When the (110) surface of CePdIn₄ intermetallic (space group #63) (thickness t = 4.4 Å) is calculated with DFT-r2SCAN, the surface energy σ is 0.90 J m⁻².